First-principles data

Crystal, Space group, System, Theory, f-electron spin density integrated over the atomic PAW sphere [electrons]
monoclinic hafnium zirconate, "Pc, no. 7", "vacancy-vacancy pair (VZr–VO), polar orthorhombic phase, Hf and Zr in alternate (001) planes, charge -3, spin 1/2, on the O site with 1 Hf and 2 Zr at a mean 2.11 Å, about C1 symmetry, nucleus: Zr with 6 O at 2.00 to 2.28 Å, with the most spin", HSE06 hybrid DFT, 0.001
elemental silicon, -, "Sb-C pair (SbSi–CSi), charge 0, spin 1/2, about C3v symmetry, nucleus: Sb with 3 Si at 2.57 to 2.58 Å and 1 C at 2.58 Å, part of the defect, 2.58 Å from the atom with the most spin", HSE06 hybrid DFT, 0.002